{"formula": "monoclinic Rb₂Ag₂HfTe₄", "sg": "No. 12", "xc": "r2SCAN", "volumetric mass density [g/cm^3]": 6.175, "⟨d_NN⟩ [Å]": 3.026, "lattice constant a [Å]": 16.44, "lattice parameter b [Å]": 4.362, "cell parameter along the c axis [Å]": 8.601, "lattice angle β of the conventional cell [degrees]": 110.3}
{"formula": "ThSi2-type yttrium disilicide", "xc": "PBEsol", "volumetric mass density [g/cm^3]": 4.294, "⟨d_NN⟩ [Å]": 2.561, "lattice constant a [Å]": 3.930, "cell parameter along the c axis [Å]": 14.53, "average Y-site bond length (12 nearest neighbors) [Å]": 3.060, "experimental value": "density = 4.39 g/cm³ (tetragonal, theoretical density), a = 4.04, c = 13.42 Å (alpha-ThSi2 type)"}
{"formula": "trigonal Ta₂W₃C₂N₃", "sg": "No. 156", "xc": "r2SCAN", "volumetric mass density [g/cm^3]": 15.33, "⟨d_NN⟩ [Å]": 2.188, "lattice constant a [Å]": 2.926, "cell parameter along the c axis [Å]": 14.31, "average W-site bond length (6 nearest neighbors) [Å]": 2.185}
{"formula": "monoclinic Ca₂Ru₂N₃", "sg": "No. 12", "xc": "PBEsol", "volumetric mass density [g/cm^3]": 5.473, "⟨d_NN⟩ [Å]": 2.038, "lattice constant a [Å]": 10.40, "lattice parameter b [Å]": 3.363, "cell parameter along the c axis [Å]": 5.808, "lattice angle β of the conventional cell [degrees]": 104.4}
{"formula": "triclinic Rb₂Hg₃Pb₂S₈", "sg": "No. 2", "xc": "r2SCAN", "volumetric mass density [g/cm^3]": 5.367, "⟨d_NN⟩ [Å]": 2.586, "lattice constant a [Å]": 6.939, "lattice parameter b [Å]": 8.018, "cell parameter along the c axis [Å]": 9.133, "average Pb-site bond length (4 nearest neighbors) [Å]": 2.517}
{"formula": "tetragonal Co₄Ga₃Sn", "sg": "No. 123", "xc": "PBEsol", "volumetric mass density [g/cm^3]": 9.510, "⟨d_NN⟩ [Å]": 2.493, "lattice constant a [Å]": 2.860, "cell parameter along the c axis [Å]": 12.03, "average Sn-site bond length (8 nearest neighbors) [Å]": 2.681}
{"formula": "orthorhombic Cu₄InSn₂Sb", "sg": "No. 25", "xc": "PBEsol", "volumetric mass density [g/cm^3]": 8.505, "⟨d_NN⟩ [Å]": 2.575, "lattice constant a [Å]": 3.733, "lattice parameter b [Å]": 4.027, "cell parameter along the c axis [Å]": 9.457, "average Cu-site bond length (9 nearest neighbors) [Å]": 2.716}
{"formula": "monoclinic Mg₂Al₂CdS₆", "sg": "No. 12", "xc": "r2SCAN", "volumetric mass density [g/cm^3]": 3.325, "⟨d_NN⟩ [Å]": 2.448, "lattice constant a [Å]": 6.166, "lattice parameter b [Å]": 11.09, "cell parameter along the c axis [Å]": 6.295, "lattice angle β of the conventional cell [degrees]": 109.0}
{"formula": "CsCl-type indium monoselenide", "xc": "r2SCAN", "volumetric mass density [g/cm^3]": 6.901, "⟨d_NN⟩ [Å]": 3.117, "lattice constant a [Å]": 3.599, "average Se-site bond length (8 nearest neighbors) [Å]": 3.117, "experimental value": "InSe (phase not stated): density = 5.55 g/cm³"}
{"formula": "tetragonal FeCu₂Al₄", "sg": "No. 139", "xc": "r2SCAN", "volumetric mass density [g/cm^3]": 5.039, "⟨d_NN⟩ [Å]": 2.443, "lattice constant a [Å]": 4.049, "cell parameter along the c axis [Å]": 11.69, "closest interatomic contact involving copper [Å]": 2.509}
{"formula": "monoclinic Cu₃AuZn", "sg": "No. 15", "xc": "r2SCAN", "volumetric mass density [g/cm^3]": 11.44, "⟨d_NN⟩ [Å]": 2.597, "lattice constant a [Å]": 4.574, "lattice parameter b [Å]": 13.32, "cell parameter along the c axis [Å]": 4.577, "lattice angle β of the conventional cell [degrees]": 109.4}
{"formula": "Li2NaTa3O9", "sg": "P-3m1", "xc": "PBEsol", "volumetric mass density [g/cm^3]": 6.516, "⟨d_NN⟩ [Å]": 2.041, "lattice constant a [Å]": 5.544, "cell parameter along the c axis [Å]": 6.929, "average Li-site bond length (12 nearest neighbors) [Å]": 2.752}
{"formula": "Ti2Se3Te", "sg": "P-6m2", "xc": "rev-vdW-DF2", "volumetric mass density [g/cm^3]": 5.529, "⟨d_NN⟩ [Å]": 2.630, "lattice constant a [Å]": 3.528, "cell parameter along the c axis [Å]": 25.65, "average Ti-site bond length (6 nearest neighbors) [Å]": 2.631}
{"formula": "RbNaMnH6", "sg": "F-43m", "xc": "PBEsol", "volumetric mass density [g/cm^3]": 2.231, "⟨d_NN⟩ [Å]": 1.907, "lattice constant a [Å]": 7.961, "average Rb-site bond length (12 nearest neighbors) [Å]": 2.836}
{"formula": "cubic silver phosphate (Ag₃PO₄)", "sg": "No. 218", "case": "ε_biax = +2.25% in the (001) plane", "xc": "HSE06", "volumetric mass density [g/cm^3]": 6.131, "⟨d_NN⟩ [Å]": 1.860, "minimum first-shell distance around O [Å]": 1.548, "longest center-to-vertex distance in the O coordination polyhedron [Å]": 1.548, "strain perpendicular to the (001) plane [%]": -2.494, "experimental value": "unstrained Ag3PO4 (cubic, P-43n): density = 6.37 g/cm³ (298 K)"}
{"formula": "tetragonal Ni₄CuSn₂Sb", "sg": "No. 139", "xc": "r2SCAN", "volumetric mass density [g/cm^3]": 8.298, "⟨d_NN⟩ [Å]": 2.496, "lattice constant a [Å]": 5.063, "cell parameter along the c axis [Å]": 10.27, "average Cu-site bond length (6 nearest neighbors) [Å]": 2.499}
{"formula": "trigonal Ge₃TeS₃Se₂", "sg": "No. 156", "xc": "r2SCAN+D3(BJ)", "volumetric mass density [g/cm^3]": 5.044, "⟨d_NN⟩ [Å]": 2.504, "lattice constant a [Å]": 3.502, "cell parameter along the c axis [Å]": 18.59, "average Ge-site bond length (6 nearest neighbors) [Å]": 2.540}
{"formula": "monoclinic ordered AlCl₀.₅Br₂.₅", "sg": "No. 6", "xc": "HSE06+D3", "volumetric mass density [g/cm^3]": 2.716, "⟨d_NN⟩ [Å]": 2.187, "lattice constant a [Å]": 6.955, "lattice parameter b [Å]": 7.099, "cell parameter along the c axis [Å]": 6.970, "lattice angle β of the conventional cell [degrees]": 119.7}
{"formula": "monoclinic NaHTe", "sg": "No. 11", "xc": "PBEsol", "volumetric mass density [g/cm^3]": 3.640, "⟨d_NN⟩ [Å]": 2.038, "lattice constant a [Å]": 4.411, "lattice parameter b [Å]": 4.874, "cell parameter along the c axis [Å]": 6.607, "lattice angle β of the conventional cell [degrees]": 103.1}
{"formula": "orthorhombic Co₃Ga", "sg": "No. 63", "xc": "PBEsol", "volumetric mass density [g/cm^3]": 9.335, "⟨d_NN⟩ [Å]": 2.383, "lattice parameter b [Å]": 7.390, "cell parameter along the c axis [Å]": 3.670, "average Ga-site bond length (10 nearest neighbors) [Å]": 2.467}
{"formula": "orthorhombic ordered CrTa₀.₅Nb₀.₅C₂", "sg": "No. 74", "case": "ordered, space group Imma, 46% unlike pairs", "xc": "r2SCAN", "volumetric mass density [g/cm^3]": 8.644, "⟨d_NN⟩ [Å]": 2.152, "lattice constant a [Å]": 6.139, "lattice parameter b [Å]": 6.139, "cell parameter along the c axis [Å]": 8.683}
{"formula": "SrNa2S2", "sg": "P-3m1", "xc": "r2SCAN", "volumetric mass density [g/cm^3]": 2.667, "⟨d_NN⟩ [Å]": 2.814, "lattice constant a [Å]": 4.431, "cell parameter along the c axis [Å]": 7.240, "average Na-site bond length (4 nearest neighbors) [Å]": 2.775}
{"formula": "tetragonal Cu₂CaGeTe₄", "sg": "No. 121", "xc": "r2SCAN", "volumetric mass density [g/cm^3]": 5.124, "⟨d_NN⟩ [Å]": 2.674, "lattice constant a [Å]": 6.527, "cell parameter along the c axis [Å]": 11.41, "average Ca-site bond length (4 nearest neighbors) [Å]": 3.060}
{"formula": "tetragonal YZr₄TiGe₄", "sg": "No. 83", "xc": "r2SCAN", "volumetric mass density [g/cm^3]": 6.693, "⟨d_NN⟩ [Å]": 2.737, "lattice constant a [Å]": 7.208, "cell parameter along the c axis [Å]": 3.783, "average Y-site bond length (4 nearest neighbors) [Å]": 2.875}
{"formula": "monoclinic InSc₃O₆", "sg": "No. 8", "xc": "r2SCAN", "volumetric mass density [g/cm^3]": 4.617, "⟨d_NN⟩ [Å]": 2.050, "lattice constant a [Å]": 11.94, "lattice parameter b [Å]": 3.192, "cell parameter along the c axis [Å]": 6.813, "lattice angle β of the conventional cell [degrees]": 106.8}
{"formula": "orthorhombic FeTl₅Cd", "sg": "No. 40", "xc": "PBEsol", "volumetric mass density [g/cm^3]": 11.52, "⟨d_NN⟩ [Å]": 2.882, "lattice constant a [Å]": 9.637, "lattice parameter b [Å]": 7.779, "cell parameter along the c axis [Å]": 9.154, "mean radius of the first coordination shell around the thallium site [Å]": 3.201}
{"formula": "trigonal PdAu₃In₆", "sg": "No. 156", "xc": "PBEsol", "volumetric mass density [g/cm^3]": 10.37, "⟨d_NN⟩ [Å]": 2.760, "lattice constant a [Å]": 4.360, "cell parameter along the c axis [Å]": 13.48, "mean radius of the first coordination shell around the indium site [Å]": 2.979}
{"formula": "ZrSnS2Se2", "sg": "P-3m1", "xc": "HSE06+D3", "volumetric mass density [g/cm^3]": 4.817, "⟨d_NN⟩ [Å]": 2.606, "lattice constant a [Å]": 3.724, "cell parameter along the c axis [Å]": 24.80, "average Zr-site bond length (6 nearest neighbors) [Å]": 2.622}
{"formula": "rhombohedral ordered Cd₀.₄Hg₀.₂Zn₀.₄Se", "sg": "No. 160", "xc": "r2SCAN", "volumetric mass density [g/cm^3]": 5.960, "⟨d_NN⟩ [Å]": 2.550, "lattice constant a [Å]": 4.198, "cell parameter along the c axis [Å]": 52.08, "average Cd-site bond length (4 nearest neighbors) [Å]": 2.628}
{"formula": "Cs2Li2NiPdSe4", "sg": "Pmm2", "xc": "r2SCAN", "volumetric mass density [g/cm^3]": 4.233, "⟨d_NN⟩ [Å]": 2.675, "lattice constant a [Å]": 3.692, "lattice parameter b [Å]": 8.175, "cell parameter along the c axis [Å]": 9.887, "mean radius of the first coordination shell around the lithium site [Å]": 3.288}
{"formula": "Ta7Nb", "sg": "C2/m", "xc": "r2SCAN", "volumetric mass density [g/cm^3]": 15.61, "⟨d_NN⟩ [Å]": 2.845, "lattice constant a [Å]": 9.913, "lattice parameter b [Å]": 4.684, "cell parameter along the c axis [Å]": 6.606, "lattice angle β of the conventional cell [degrees]": 109.4}
{"formula": "orthorhombic CoTaMo₄", "sg": "No. 65", "xc": "r2SCAN", "volumetric mass density [g/cm^3]": 11.17, "⟨d_NN⟩ [Å]": 2.696, "lattice constant a [Å]": 4.466, "lattice parameter b [Å]": 9.360, "cell parameter along the c axis [Å]": 4.435, "average Co-site bond length (8 nearest neighbors) [Å]": 2.732}